Simulation summary

We ran r²SCAN on Cu3SiO4 (I-42m) and found that its spectral reflectance R(λ) at 450 nm is 9 %, its spectral reflectance R(λ) at 550 nm is 7 %, its spectral reflectance R(λ) at 633 nm is 7 % and its spectral reflectance R(λ) at 650 nm is 7 %.